G0W0 from r2SCAN run on LiGa(CO3)2 [R-3], start: r²SCAN finished: min. Eg^dir (G0W0, r2SCAN start) = 8.09 eV, minimum direct gap minus fundamental gap from G0W0 on top of r2SCAN = 0.75 eV